According to ωB97X-D3(BJ), gaseous GaMe2(OtBu)⁻ (doublet, anion of: (tert-butoxo)dimethylgallium) (remark: the ion is at best metastable) has a tert-butoxo ligand spin population (Hirshfeld analysis) of 0.13.